Calculated properties

r²SCAN gives a (100)-oriented cubic Y4AsS3 surface [Pm-3m, no. 221] a surface energy of 0.67 J/m2. r²SCAN predicts that La3InTe6 [Pnnm] has a shear modulus of 23 GPa and a Young's modulus of 60 GPa.